compound & space group & functional & volume [Å³ per atom] \\
\hline
ZrWV2C4 & C2/m & BEEF-vdW & 10.4 \\